{"formula": "K4PaO5", "sg": "P-1", "xc": "r2SCAN", "electrons per atom (filled shells, O 2p)": 4.8, "band centre from the valence band top (filled shells, O 2p) [eV]": -1.38}
{"formula": "AgCo₂F₁₂", "sg": "P-1, triclinic", "xc": "r2SCAN+U+rVV10", "electrons per atom (filled shells, Ag 4d)": 8.6, "band centre from the valence band top (filled shells, Ag 4d) [eV]": -4.28, "electrons per atom (filled shells, Co 3d)": 6.5, "band centre from the valence band top (filled shells, Co 3d) [eV]": -5.37, "electrons per atom (filled shells, F 2p)": 5.5, "band centre from the valence band top (filled shells, F 2p) [eV]": -2.11}
{"formula": "C₆H₈KN₅O₂", "sg": "C2/c, monoclinic", "xc": "r2SCAN+rVV10", "electrons per atom (filled shells, K 3p)": 6.0, "band centre from the valence band top (filled shells, K 3p) [eV]": -10.87, "electrons per atom (filled shells, C 2p)": 2.8, "band centre from the valence band top (filled shells, C 2p) [eV]": -4.43, "electrons per atom (filled shells, O 2p)": 5.1, "band centre from the valence band top (filled shells, O 2p) [eV]": -2.89}
{"formula": "MnN2S2", "sg": "P-1", "xc": "r2SCAN+rVV10", "electrons per atom (filled shells, Mn 3d)": 5.2, "band centre from the valence band top (filled shells, Mn 3d) [eV]": -3.63, "electrons per atom (filled shells, N 2p)": 3.0, "band centre from the valence band top (filled shells, N 2p) [eV]": -6.40, "electrons per atom (filled shells, S 3p)": 4.5, "band centre from the valence band top (filled shells, S 3p) [eV]": -3.16}